DFT results

Ca2 Ir1 O6 Sr1 in P2₁/c, monoclinic by r²SCAN shifted to the HSE06 gap => refractive index at 589 nm (along c) 2.49, refractive index at 589 nm (along b) 2.59, refractive index at 589 nm (perpendicular to the bc plane) 2.81
C₇H₁₆N₈O₄S₂ in C2, monoclinic by r²SCAN+rVV10 shifted to the HSE06 gap => refractive index at 589 nm (along b) 1.65, refractive index at 589 nm (at 16° from a) 1.84, refractive index at 589 nm (at 46° from c) 1.88